Computed values

PBEsol on HSE06 geometries predicts that the v_O–v_O pair in corundum (alumina) (+1 charge state, S = 1/2, near-Ci symmetry) has a spin population summed over all Al atoms of 0.70 electrons and a spin population summed over all O atoms of 0.30 electrons.
DD-PBE0 on HSE06 geometries gives the C_N–v_N pair in aluminum nitride (q = +1, S = 1/2, approximate Cs symmetry) a spin population summed over all Al atoms of 0.65 electrons, a spin population summed over all C atoms of 0.12 electrons and a spin population summed over all N atoms of 0.23 electrons.
r2SCAN on HSE06 geometries gives Al_i in silicon (q = +2, S = 1/2, approximately Td symmetry) a spin population summed over all Al atoms of 0.23 electrons and a spin population summed over all Si atoms of 0.77 electrons.
HSE predicts that Al on Si's site next to B on Si's site in α-quartz SiO2 (P3221) (charge -1, spin 1/2, about C1 symmetry) (remark: HSE06, which gave the structure, may spread the hole too far) has a spin population summed over all Al atoms of 0.00 electrons, a spin population summed over all B atoms of -0.01 electrons, a spin population summed over all O atoms of 1.02 electrons and a spin population summed over all Si atoms of 0.00 electrons.